With HSE06, we obtain for wurtzite Ga₀.₇₅Sc₀.₂₅N containing 16.7 at.% aluminum relative to total cations (zero pressure, one Ga₂₈Sc₁₂Al₈N₄₈ SQS, single-domain state) (remark: not checked against measurements) a piezoelectric coefficient e33 of 1.62 C/m², a piezoelectric coefficient e31 of -0.53 C/m², a piezoelectric coefficient e15 of -0.26 C/m² and an effective e31 of a clamped film of -1.26 C/m².
With RPBE on PBEsol geometries, we obtain for Si_Rh at the 1/2⟨110⟩ edge dislocation in Rh (space group Fm3̄m, #225) (b = 1/2⟨110⟩, line direction ⟨112⟩, slip plane (111), defect spacing of 9.3 Å along the line) (remark: the same calculation in r2SCAN missed its lab check in other metals) a defect–dislocation binding energy, positive for attraction of 0.58 eV.
With optB88-vdW//rev-vdW-DF2, we obtain for the surface reaction Si₃H₈* + F* → SiH₃SiH₂SiH₂* + HF* on the Si-terminated (112) surface of tetragonal WSi₂ (remark: the same calculation in rev-vdW-DF2 missed its lab check) an ETS − EIS, with the reactants adsorbed separately as the initial state of 2.03 eV.
With PBEsol, we obtain for wurtzite AlN with Ca on 8.33% of the cation sites and Zr on 8.33% of the cation sites ((0001) film at +3% biaxial strain, one quasi-random Al40Ca4Zr4N48 cell) (remark: not checked against measurements) an ε⊥^S (static, E ⊥ c) of 10.15 and a static k value along c at fixed strain of 13.52.
With HSE06 ΔSCF on r2SCAN+rVV10 geometries, we obtain for a surface Hf atom (bonded to 6 O, and to 2 O of the adsorbate; 3.1 Å below the adsorbate-free surface's top heavy atom) beside reacted tBuCOOH (split into C5H9O2 (on Hf) and H (on O)) on a-HfO₂ with OH coverage of 6.7 nm⁻² (surface coverage 0.84 nm⁻²) (remark: its lab check passed, but had no case like this; one small patch, and a learned potential made the glass; other products may be lower; less sure for a transition metal in a compound) a hafnium 4f7/2 core-electron binding energy shift (ΔCEBE) from the same level in the substrate of 0.43 eV.
Calculations on ZrCp2Me2 adsorbed on bare Cu(111) (adsorbed as the whole molecule, 1.14 per square nanometre) with r2SCAN+rVV10 (remark: this method missed its lab check) yield an adsorbate binding energy Eb (more negative = stronger binding) of -0.95 eV.
Calculations on c-[C(CHCH₂)CHCHCHCH]* + O* → c-[C(CHCH)CHCHCHCH]* + OH* on Ru(101̄1) with RPBE//rev-vdW-DF2 (remark: not checked against measurements) yield a reaction energy with each species adsorbed separately of 0.38 eV.
With r2SCAN+rVV10, we obtain for the reaction O-H* + BCl3 → O-BCl2* + HCl (first ligand exchange) on SiO₂(101) surface (α-cristobalite) bearing 4.9 OH/nm² as single silanols (1.63 nm² supercell) (remark: other bonds change too) a zero-point correction to ETS, with the separated reactants as the zero of energy of 0.03 eV and a ΔE_ZPE of the overall reaction, from separated reactants to separated products of -0.10 eV.
With r2SCAN on RPBE geometries, we obtain for H interstitial at a prismatic ⟨a⟩ edge dislocation in Co (space group P6₃/mmc, #194) (b = 1/3⟨11-20⟩, line direction [0001], slip plane (11̄00), one defect per 8.2 Å of dislocation line) (remark: this method missed its lab check in other metals; this method wrongly puts fcc cobalt below hcp) a defect–dislocation binding energy, positive for attraction of 0.10 eV.
Calculations on the gas-phase reaction Al(N(CH3)2)2Cp → AlH(N(CH3)2)Cp + CH3NCH2 with RPBE//PBE0-D3(BJ) (remark: not checked against measurements) yield an enthalpy of reaction at 298 K of 84.1 kJ/mol.
Calculations on a free-standing 0.73 nm thick (110) film of Ag (space group Fm-3m) (5 atomic layers, 300 K, current along [001]) with PBEsol on rescaled r2SCAN geometries (remark: not checked against measurements) yield a ballistic-limit G/W (chemical potential shift Δμ = -0.2 eV) of 7.20 G₀/nm, a ballistic-limit G/W (chemical potential shift Δμ = -0.1 eV) of 7.38 G₀/nm, a ballistic-limit G/W (chemical potential shift Δμ = +0.1 eV) of 7.69 G₀/nm and a ballistic-limit G/W (chemical potential shift Δμ = +0.2 eV) of 7.72 G₀/nm.
With LDA, we obtain for perovskite BaTiO3 with 2 Sn for Ti in 8 formula units (one quasi-random cell, stress-free, space group Cm, pseudocubic axes a ≤ b ≤ c, single domain at 0 K and fixed strain) (remark: the same calculation in r2SCAN+rVV10 missed its lab check; the cell is polar, so this may be a frozen ferroelectric's response) a minimum eigenvalue of the total (electronic + ionic) dielectric tensor of 30.5, a middle principal value of the diagonalised static permittivity tensor of 58.0 and a highest principal value of the static permittivity tensor of 62.5.
With r²SCAN, we obtain for a nickel-for-silicon substitution in 3C-SiC (M_tot = 2 μ_B at q = 0, M_tot = 3 μ_B at q = -1) (remark: from an extrapolated curve; such barriers missed their lab check, and real ones can be far lower) an Eb,p (classical, CC diagram, q = -1 before capture) of 0.46 eV.
With LDA + Kubo-Greenwood on PBEsol geometries, we obtain for N atoms randomly occupying interstitial sites in Ir (space group Fm3̄m, #225) (concentration of 2.9 per 100 host sites, no thermal vibrations, isotropic average) (remark: not checked against measurements) a residual resistivity ρ0 of 12.5 μΩ·cm and a residual electrical resistivity normalized by defect concentration of 4.3 μΩ cm per % of sites.
Calculations on gaseous Ge(allyl)2 with ωB97M-V//PBE0-D3(BJ) yield a multiplicity (2S + 1) of the ground state of 1.
With r²SCAN, we obtain for a Zn atom (bonded to 4 O; 2.91 Å from the defect) at interstitial H (charge -1; as H on metal; nearest metals Zn at 1.6 Å, Zn at 1.7 Å, Zn at 2.9 Å, Zn at 3.1 Å and In at 3.3 Å) in amorphous InGaZnO₄ with a low mass density of 5.53 g cm⁻³ (remark: not checked against measurements; a learned potential made the glass; usually not the lowest form at this charge; without the cell's charged background, about 0.2 eV higher per unit of positive charge; with the core hole its sign may differ) an initial-state ΔBE(Zn 1s) vs. the Zn mean in the defect-free film of 0.11 eV and a Zn 1s binding energy shift in the initial-state approximation, relative to the same atom without the defect of -0.07 eV.
Calculations on a C atom (bonded to O and 2 C; one of 4 alike) of gaseous bis(acetylacetonato)nickel (Ni(acac)2) (molecule in isolation) with r2SCAN on r2SCAN+rVV10 geometries yield an initial-state Bader charge of C (no core hole) of 0.82 e and a Bader charge of C with the core hole (hole charge included) of -0.39 e.
With r2SCAN+rVV10//rev-vdW-DF2, we obtain for CH₃C(CH₃)NH on Mo(111) (remark: the same calculation in rev-vdW-DF2 missed its lab check on binding energies) a ΔG of adsorption at 200 °C and a pressure of 10 Pa, harmonic adsorbate model of -1.00 eV, a ΔG of adsorption at 300 °C and a pressure of 10 Pa, harmonic adsorbate model of -0.72 eV and a ΔG of adsorption at 400 °C and a pressure of 10 Pa, harmonic adsorbate model of -0.44 eV.
Calculations on rock-salt MgO with 2 Be for Mg in 16 formula units (one quasi-random cell, (001) film clamped to the lattice of VN, space group P1) with r2SCAN+rVV10 (remark: not checked against measurements) yield an O weight at the valence band maximum (VBM) of 0.97, a proportion of the conduction band edge derived from oxygen states of 0.50, a proportion of the conduction band edge derived from magnesium states of 0.38 and a proportion of the conduction band edge derived from beryllium states of 0.12.
With RPBE + harmonic transition-state theory on rescaled r2SCAN geometries and vibrations, we obtain for an excess oxygen atom in a-MoN (ensemble average over cells, tunneling effects ignored) (remark: not checked against measurements; a most stable site has a host atom moved to another place, and a lower one may have been missed; an unconverged hop may be higher; mostly host atoms move at a saddle, so the prefactor is poor; leaves out a cell with no converged saddle; for H in metallic glasses such barriers are mostly above the measured ones; a learned potential made the glass; may be off by several orders of magnitude) a decadic logarithm of the 25 °C diffusion constant in m²/s of -43.2, a decadic logarithm of the 100 °C diffusion constant in m²/s of -35.8 and a decadic logarithm of the 400 °C diffusion constant in m²/s of -22.8.
Calculations on gaseous GeFI (name: fluoroiodogermylene) with ωB97M-V without VV10//ωB97X-D3(BJ) yield a μ of 2.24 D.
Calculations on an added indium atom in sp²-hybridized amorphous BN (mean of per-cell minimum-energy sites) with r2SCAN+rVV10 on r2SCAN geometries (remark: not checked against measurements; the glass is a bond-switching model; charge or spin leaves the guest in some cells; an electronic state is unsure; inside a band) yield a (3+/2+) defect level above the top of the valence band of -1.14 eV.
With CCSD(T)//ωB97X-D3(BJ), we obtain for the splitting of a free CFBr₂I molecule into neutral CFBr₂ and I fragments (remark: not checked against measurements) a bond dissociation energy (BDE) at 0 K of 1.85 eV.
With PBEsol on r2SCAN geometries, we obtain for one excess Ca atom in hydrogenated a-SiCN at 39 at.% H (q = 0 e, averaged over the simulation cells) (remark: not checked against measurements; the glass is a bond-switching model; a lower path may be missing) an Em for migration 10 Å away from the lowest-energy site of 2.50 eV.
Calculations on an isolated pair of neutral Na and V atoms (lowest electronic state found) with scalar-relativistic r2SCAN yield an energy gap between the two lowest electronic configurations found at 0.6 Å of 0.56 eV, an energy gap between the two lowest electronic configurations found at 0.7 Å of 0.59 eV, an energy gap between the two lowest electronic configurations found at 0.8 Å of 0.80 eV, an energy gap between the two lowest electronic configurations found at 0.9 Å of 0.01 eV, an energy gap between the two lowest electronic configurations found at 1 Å of 0.90 eV and an energy gap between the two lowest electronic configurations found at 1.5 Å of 0.96 eV.
With r2SCAN+rVV10, we obtain for charge-compensated Gd/Ge co-doped polar orthorhombic Hf₀.₅Zr₀.₅O₂ (Pca2_1) with Gd on 6.25% and Ge on 3.12% of cation sites and vacancies on 1.56% of O sites (stress-free, single Zr₁₅Hf₁₄Gd₂GeO₆₃ special quasirandom structure, collective polarization reversal through the Pbcm intermediate with oxygen crossing the cation planes) a mean distance moved by the anions relative to the cations of 0.742 angstrom and an anion effective charge Z_eff averaged over its displacement of -2.02 e.
Calculations on one H2 molecule in amorphous AlN (at one cell's lowest site, centred 1.98 Å from the nearest atom of the undisturbed glass, closest contact H to Al 1.95 Å) with r2SCAN on r2SCAN+rVV10 geometries (remark: not checked against measurements; a learned potential made the glass; for the intact gas, which may also react with the glass) yield a solution energy (relative to the free gas, negative if bound) of 0.77 eV.
With a mean-field microkinetic model on r2SCAN+rVV10//rev-vdW-DF2 (worse than guessing on published processes), we obtain for thermal atomic layer deposition of IrSi from (cyclopentadienyl)bis(ethylene)iridium and then SiH₂I₂ on the silicon-terminated IrSi(011) surface (lattice parameters b < a < c) (doses: 10 Pa for 2 s then 100 Pa for 10 s, with 5 s purges) (remark: this model missed its lab check; growth from the precursor alone may be false; the model has no sink for the precursor's carbon, so any that stays limits growth; some by-products' volatility is assumed; no growth of IrSi, with solid SiC favoured; that may be false, as this functional puts deposition too far uphill; not yet steady) a net Ir atom uptake per ALD cycle at 100 °C of 0.00 atoms/nm² and a net Si atom uptake per ALD cycle at 100 °C of 0.00 atoms/nm².
With r2SCAN+rVV10, we obtain for polar orthorhombic Hf₀.₅Zr₀.₅O₂ (space group 29) with cation-site Gd at 6.25% and compensating O vacancies on 1.56% of the O sublattice (0% biaxial strain relative to the polar phase's (111) plane, lowest-energy orientation for this phase, one Hf₁₅Zr₁₅Gd₂O₆₃ SQS cell) a volume per cation of 33.96 Å^3 and a σin-plane, mean (+ tensile, − compressive) of 0.2 GPa.
Calculations on a pair made of an oxygen-for-nitrogen substitution and a gallium vacancy in alpha-GaN (charge +1, spin 3/2, about Cs symmetry, nucleus: Ga with 4 N at 1.93 to 1.94 Å, 1.93 Å from the atom with the most spin, mean of 2 alike, the lower in isotropic coupling's size of 2 such) with PBEsol on HSE06 geometries (remark: a state with opposed spins is lower; the ground state is unsure) yield a nuclear quadrupole coupling constant (NQCC) of gallium-69 of 8.93 MHz and a site spin magnetisation (Voronoi-cell integration) of -0.001 electrons.
With HSE06 on r2SCAN+rVV10 geometries, we obtain for non-polar orthorhombic (Pbcn) HfO2 with Pb on 6.25% of the cation sites and compensating vacancies on 3.12% of the O sites (stress-free, one quasi-random Hf30Pb2O62 cell) (remark: not checked against measurements) a computed energy band gap (counting any defect levels) of 4.5 eV.
Calculations on a tantalum interstitial defect in trigonal Te (space group P3₁21, #152) with r2SCAN+rVV10 with HSE06 band edges (remark: an unsure finite-size correction; a lower state may be missing; spin-orbit coupling matters here, and is left out; less sure for a partly filled d or f shell; a charge may not be stable; this method missed its lab check) yield a (3+/2+) defect level above the top of the valence band of 0.19 eV, a (3+/2+) defect level below the bottom of the conduction band of 0.42 eV, a (2+/+) defect level above the top of the valence band of 0.40 eV, a (2+/+) defect level below the bottom of the conduction band of 0.21 eV, a (+/0) defect level above the top of the valence band of 0.45 eV and a (+/0) defect level below the bottom of the conduction band of 0.17 eV.